DFT results

formula  space group  system  method  E$_{form}$ [eV atom⁻¹]
KTe$_{4}$  P2$_{1}$/c, No. 14  -  r2SCAN+rVV10  -0.4
LaIn$_{2}$  Imma, No. 74  -  r2SCAN  -0.7
Ag$_{5}$Hg$_{2}$In$_{5}$(SO$_{4}$)$_{12}$  P2, No. 3  -  HSE06  -1.3
YMg5SiH  P4/nmm  -  r2SCAN  -0.2
Mg$_{16}$TcSb$_{7}$N$_{24}$  Pm, No. 6  -  HSEsol  -0.5
Ag$_{12}$RhWO$_{8}$(PO$_{4}$)$_{2}$  F23, No. 196  -  r2SCAN  -0.9
Cs$_{2}$Sc$_{4}$O$_{7}$  Cmc2$_{1}$, No. 36  -  r2SCAN+rVV10  -3.3
Ge$_{3}$As$_{2}$Te$_{6}$  C2/m, No. 12  -  rev-vdW-DF2  0.0
Cs2NiPt3Ge4  I212121  -  r2SCAN  -0.4
Mg4Mo2O9  P-3c1  no spin  r2SCAN+U  -2.5
ScSiTe  P-3m1  -  r2SCAN+rVV10  -0.8
ThTaC$_{2}$  Pnma, No. 62  -  PBEsol  -0.5